Simulation summary

| crystal | symmetry | system | functional | remark | result |
|---|---|---|---|---|---|
| RbAuS2 | No. 63 | - | TPSS | - | calculated energy gap 1.14 eV |
| tetragonal SrHfO3 | - | +0.75% uniaxial strain along [110] | r2SCAN | doubtful | directionally averaged hole effective mass (harmonic mean) 2.170 m0 |
| PbH3Br | No. 36 | - | rVV10 | - | electron effective mass 0.30 m0 |
| Mg3Mn3Se2Te4 | P3m1 | - | MACE-MPA-0 (machine-learned potential) | - | lowest optical phonon frequency at Γ (imaginary shown as negative) 20.40 cm^-1 |
| TaNiB | No. 63 | at 2 GPa | PBEsol | - | mean atomic volume 10.8 Å3/atom |
| Rb4Te3Se | No. 6 | -3% biaxial strain in the (001) plane | HSE06 | - | maximum first-shell Rb–neighbour separation r_max 4.022 Å; εzz (z normal to the (001) plane) 2.195 % |
| TiSnPtS6 | No. 146 | - | LDA | doubtful: the gap is so narrow that the bands may be inverted | electron effective mass 1.05 m0 |
| Ne | No. 229 | - | rMS-RPBEl | doubtful | directionally averaged hole effective mass (harmonic mean) 5.010 m0 |
| BiSb3P4O4 | No. 1 | - | rVV10 | - | lowest optical phonon frequency at Γ (imaginary shown as negative) 46.11 cm^-1 |
| AuGeSb | No. 216 | +1% uniaxial strain along [110] | MACE-MPA-0 (machine-learned potential) | - | E_strain 0.108 meV/atom; σ (uniaxial, tension positive) 0.141 GPa |
| VMn2 | No. 227 | - | BLYP | - | average DOS within approximately ±0.2 eV of the Fermi level 1.885 states/eV per atom |
| Sc8Fe3RuPd4 | No. 139 | -0.5% uniaxial strain along [001] | PET-OMat-S (machine-learned potential) | - | mean atomic volume 16.8 Å3/atom |
| Sr2Zn3Al5 | P-4m2 | -1.5% biaxial strain in the (110) plane | r²SCAN-L | - | mean atomic volume 20.5 Å3/atom |
| TiVIr6 | No. 187 | - | r2SCAN | - | crystallographic density Dx 18.51 g/cc; mean distance to the closest neighbouring atom 2.691 Å; lattice constant a 5.446 Å; c-axis length 4.374 Å; V-site bond length averaged over the 12 nearest neighbours 2.705 Å |
| WPd7 | No. 139 | at 6 GPa | GFN1-xTB (tight binding) | - | mean atomic volume 15.2 Å3/atom |
| Nb2Fe3Co | No. 194 | at 4 GPa | GAM | doubtful | mean atomic volume 13.5 Å3/atom |
| Pb3Zn3S4Te2 | P3m1 | - | AM05 | - | mean atomic volume 28.0 Å3/atom |
| HfMo3N2 | No. 99 | - | PET-OMat-S (machine-learned potential) | - | mean atomic volume 12.6 Å3/atom |
| Pd6Mg2B | Fm-3m | - | MACE-MPA-0 (machine-learned potential) | - | formation energy -0.60 eV atom⁻¹ |
| TaAu6Sb | No. 123 | - | HSE06 | - | mean atomic volume 18.6 Å3/atom |
| CuFeBr2I2 | P1 | +2% biaxial strain in the (001) plane | PBEsol | - | mean atomic volume 32.1 Å3/atom |
| Li7Mn5O12 | No. 10 | -2% biaxial strain in the (100) plane | PBEsol | - | magnetic moment 0.50 μB/atom |
| TlHBr2 | No. 140 | - | PET-OMat-S (machine-learned potential) | - | bulk modulus B0 13 GPa |
| Hf3Bi2Sb | No. 63 | - | MACE-MPA-0 (machine-learned potential) | - | formation energy -0.29 eV atom⁻¹ |